* monolayer MoS2 on a polar monolayer of CuInP2S6, 2×2 on 1×1 cells, the polar layer strained to fit, as the polar layer's dipole switches from away from MoS2 to toward it: r²SCAN+rVV10 (remark: not checked against measurements) energy change per unit area -1.70 meV/Å^2, change in electrostatic potential difference (top vacuum minus bottom vacuum) 0.982 V, VBO change (MoS$_2$ edge minus polar-layer edge) -0.446 eV, change in conduction band offset (MoS$_2$ CBM minus polar-layer CBM) -0.513 eV, change in the mean on-site electrostatic potential of MoS$_2$ referenced to that of the polar layer 0.481 V
* monolayer of ZrS$_2$ atop a polar Ga$_2$Se$_3$ monolayer isostructural with α-In$_2$Se$_3$, 1×1 overlayer on a 1×1 polar layer strained to match it, going from the state polarized away from ZrS$_2$ to the state polarized toward it: rev-vdW-DF2 (remark: not checked against measurements; rough, as the gap is nearly or fully closed) energy change per unit area -1.06 meV/Å^2, VBO change (ZrS$_2$ edge minus polar-layer edge) -0.411 eV, change in conduction band offset (ZrS$_2$ CBM minus polar-layer CBM) -0.406 eV, change in the mean on-site electrostatic potential of ZrS$_2$ referenced to that of the polar layer 0.438 V
* monolayer of MoSe$_2$ atop a polar In$_2$S$_3$ monolayer isostructural with α-In$_2$Se$_3$, 2×2 on √3×√3 cells, rotated by 30°, the polar layer strained to fit, as the polar layer's dipole switches from away from MoSe2 to toward it: optB86b-vdW (remark: not checked against measurements; rough, as the gap is nearly or fully closed) energy change per unit area 1.03 meV/Å^2, change in conduction band offset (MoSe$_2$ CBM minus polar-layer CBM) -1.214 eV, change in the mean on-site electrostatic potential of MoSe$_2$ referenced to that of the polar layer 1.238 V
* 1L-MoS$_2$ on polar 1L-CuGaP$_2$Se$_6$, 2×2 overlayer on a 1×1 polar layer strained to match it, going from the state polarized away from MoS$_2$ to the state polarized toward it: optB86b-vdW (remark: not checked against measurements) energy change per unit area -1.68 meV/Å^2, change in electrostatic potential difference (top vacuum minus bottom vacuum) 0.579 V, change in the mean on-site electrostatic potential of MoS$_2$ referenced to that of the polar layer 0.247 V
* monolayer of HfSe$_2$ atop a polar In$_2$S$_3$ monolayer isostructural with α-In$_2$Se$_3$, 1×1 overlayer on a 1×1 polar layer strained to match it, going from the state polarized away from HfSe$_2$ to the state polarized toward it: r²SCAN+rVV10 (remark: not checked against measurements) energy change per unit area 0.58 meV/Å^2, VBO change (HfSe$_2$ edge minus polar-layer edge) -1.656 eV, change in conduction band offset (HfSe$_2$ CBM minus polar-layer CBM) -1.521 eV, change in the mean on-site electrostatic potential of HfSe$_2$ referenced to that of the polar layer 1.620 V
* GaS/α-In$_2$Se$_3$ heterostructure (monolayer on polar monolayer), 2×2 on √3×√3 cells, rotated by 30°, the polar layer strained to fit, as the polar layer's dipole switches from away from GaS to toward it: r²SCAN+rVV10 (remark: not checked against measurements) energy change per unit area 0.48 meV/Å^2, change in electrostatic potential difference (top vacuum minus bottom vacuum) 2.555 V, change in conduction band offset (GaS CBM minus polar-layer CBM) -1.275 eV, change in the mean on-site electrostatic potential of GaS referenced to that of the polar layer 1.252 V
* monolayer of WSe$_2$ atop a polar In$_2$S$_3$ monolayer isostructural with α-In$_2$Se$_3$, 2×2 on √3×√3 cells, rotated by 30°, the polar layer strained to fit, as the polar layer's dipole switches from away from WSe2 to toward it: r²SCAN+rVV10 (remark: not checked against measurements; rough, as the gap is nearly or fully closed) energy change per unit area 0.83 meV/Å^2, change in conduction band offset (WSe$_2$ CBM minus polar-layer CBM) -1.392 eV, change in the mean on-site electrostatic potential of WSe$_2$ referenced to that of the polar layer 1.434 V
* monolayer of WS$_2$ atop a polar Ga$_2$S$_3$ monolayer isostructural with α-In$_2$Se$_3$, 2×2 on √3×√3 cells, rotated by 30°, the polar layer strained to fit, as the polar layer's dipole switches from away from WS2 to toward it: optB86b-vdW (remark: not checked against measurements) energy change per unit area 0.65 meV/Å^2, change in electrostatic potential difference (top vacuum minus bottom vacuum) 2.678 V, VBO change (WS$_2$ edge minus polar-layer edge) -1.305 eV, change in conduction band offset (WS$_2$ CBM minus polar-layer CBM) -1.292 eV, change in the mean on-site electrostatic potential of WS$_2$ referenced to that of the polar layer 1.295 V
* monolayer BN on a polar monolayer of CuBiP2Se6, √7×√7 on 1×1 cells, rotated by 19°, the polar layer strained to fit, as the polar layer's dipole switches from away from BN to toward it: optB86b-vdW (remark: not checked against measurements) energy change per unit area -0.74 meV/Å^2, change in electrostatic potential difference (top vacuum minus bottom vacuum) 0.605 V, VBO change (BN edge minus polar-layer edge) -0.273 eV, change in conduction band offset (BN CBM minus polar-layer CBM) -0.354 eV, change in the mean on-site electrostatic potential of BN referenced to that of the polar layer 0.310 V
* monolayer of PtS$_2$ atop a polar Ga$_2$S$_3$ monolayer isostructural with α-In$_2$Se$_3$, 1×1 overlayer on a 1×1 polar layer strained to match it, going from the state polarized away from PtS$_2$ to the state polarized toward it: rev-vdW-DF2 (remark: not checked against measurements) energy change per unit area 1.06 meV/Å^2, change in electrostatic potential difference (top vacuum minus bottom vacuum) 2.810 V, VBO change (PtS$_2$ edge minus polar-layer edge) -1.359 eV, change in the mean on-site electrostatic potential of PtS$_2$ referenced to that of the polar layer 1.358 V
* ML AlTe (GaSe prototype) atop polar ML α-In$_2$Se$_3$, 1×1 on 1×1 cells, the polar layer strained to fit, as the polar layer's dipole switches from away from GaSe-type AlTe to toward it: r²SCAN+rVV10 (remark: not checked against measurements) energy change per unit area 1.26 meV/Å^2, change in electrostatic potential difference (top vacuum minus bottom vacuum) 2.440 V, change in the mean electrostatic potential at GaSe-type AlTe's atoms relative to the polar layer's 1.138 V
* monolayer of InSe atop a polar Ga$_2$Te$_3$ monolayer isostructural with α-In$_2$Se$_3$, 1×1 overlayer on a 1×1 polar layer strained to match it, going from the state polarized away from InSe to the state polarized toward it: rev-vdW-DF2 (remark: not checked against measurements; rough, as the gap is nearly or fully closed) energy change per unit area 0.73 meV/Å^2, change in electrostatic potential difference (top vacuum minus bottom vacuum) 1.165 V, change in the mean on-site electrostatic potential of InSe referenced to that of the polar layer 0.443 V